HSE06 predicts that the boron-tellurium pair (B_Si–Te_Si) in Si (charge 0, spin 1/2, about Cs symmetry, nucleus: Si with 3 Si at 2.33 to 2.34 Å and 1 Te at 2.66 Å, with the most spin, mean of 2 alike) (remark: the cell is far too small for this state; sensitive to the k-mesh; the isotropic part lacks core polarization) has a principal ²⁹Si hyperfine value (smallest in size) of -0.90 MHz, a principal ²⁹Si hyperfine value (middle in size) of -0.93 MHz and a principal ²⁹Si hyperfine value (largest in size) of -26.8 MHz.

HSE06 gives the magnesium-potassium pair (Mg_Si–K_i) in low quartz (SiO2) (charge 0, spin 1/2, about C1 symmetry, nucleus: Si with 4 O at 1.60 to 1.63 Å, 1.63 Å from the atom with the most spin) (remark: HSE06, which gave the structure, may spread the hole too far; the isotropic part lacks core polarization) a principal ²⁹Si hyperfine value (smallest in size) of 23.2 MHz, a principal ²⁹Si hyperfine value (middle in size) of 26.0 MHz and a principal ²⁹Si hyperfine value (largest in size) of 26.3 MHz.

HSE06 gives interstitial Si in 3C-SiC in F-43m (3C polytype, charge +2, spin 1, about C3v symmetry, nucleus: Si with 4 C at 1.81 to 2.00 Å and 1 Si at 2.40 Å, 2.4 Å from the atom with the most spin, mean of 3 alike) (remark: the ground state is unsure; the cell is far too small for this state; the isotropic part lacks core polarization) a principal ²⁹Si hyperfine value (smallest in size) of -2.22 MHz, a principal ²⁹Si hyperfine value (middle in size) of -2.77 MHz and a principal ²⁹Si hyperfine value (largest in size) of -7.82 MHz.

HSE06 gives vanadium (V, which isn't a vacancy) on Si's site in beta-Si3N4 in P63/m (charge 0, spin 1/2, about Cs symmetry, nucleus: Si with 4 N at 1.72 to 1.73 Å, 3.08 Å from the atom with the most spin) (remark: the isotropic part lacks core polarization) a principal ²⁹Si hyperfine value (smallest in size) of -13.6 MHz, a principal ²⁹Si hyperfine value (middle in size) of -13.8 MHz and a principal ²⁹Si hyperfine value (largest in size) of -17.9 MHz.